Calculated properties

Q: What does DFT (r2SCAN) give for a nanosheet of ZrSnSe₄ (space group Imm2) (thickness 1 layer) (remark: doubtful)?
A: The VBM depth below vacuum is 5.7 eV.

Task: estimate the DFT (r2SCAN) result for a SrAuSbTe₃(010) slab (space group P2₁/m) (thickness t = 8.8 Å).
Answer: calculated band-gap energy 1.0 eV

Task: estimate the MEAM (force field) result for the (311) surface of L12 TiPt3 (space group Pm-3m) (3.5 Å film).
Answer: surface formation energy 2.5 J/m2

Q: What does r2SCAN+rVV10 give for a nanosheet of orthorhombic GeS (thickness of 2 layers)?
A: The mean nearest-neighbour distance is 2.416 Å, the vertical height h between the lowest and highest atoms is 7.884 Å and the mean layer spacing is 5.268 Å.